{"formula": "HfZrO4", "sg": "P21", "case": "Ca on Hf's site, an ordered alloy", "xc": "r2SCAN with HSE06 band edges + a polaron self-interaction correction", "remark": "a charge may not be stable; the host's gap may be too narrow; the carriers probably lie mostly on the host's atoms", "transition level above valence band (-1/-2) [eV]": 1.08, "transition level below conduction band (-1/-2) [eV]": 4.63}
{"formula": "zinc-blende InP", "sg": "F-43m", "case": "P on In's site next to Sn on In's site, in its lowest form at each charge", "xc": "DD-r2SCAN", "remark": "the pair may not be bound", "transition level above valence band (+2/+1) [eV]": 0.68, "pressure coefficient of the transition level's height above the valence band (+2/+1) [meV/GPa]": -16, "pressure coefficient of the transition level's depth below the conduction band (+2/+1) [meV/GPa]": 104}
{"formula": "α-quartz GeO2", "case": "substitutional cobalt impurity at the germanium site", "xc": "DD-RSH-CAM", "remark": "less sure for a partly filled d or f shell; the host's gap may be too wide; this method missed its lab check", "transition level above valence band (0/-1) [eV]": 3.49, "transition level below conduction band (0/-1) [eV]": 4.88, "transition level above valence band (-1/-2) [eV]": 6.90, "transition level below conduction band (-1/-2) [eV]": 1.47}
{"formula": "an extra Mo atom in amorphous As2Se3", "case": "mean over cells' lowest sites", "xc": "HSE06 on r2SCAN geometries", "remark": "not checked against measurements; a learned potential made the glass; the guest binds to a flaw of the glass in some cells", "transition level above valence band (+2/+1) [eV]": 0.48, "transition level above valence band (+1/0) [eV]": 1.04}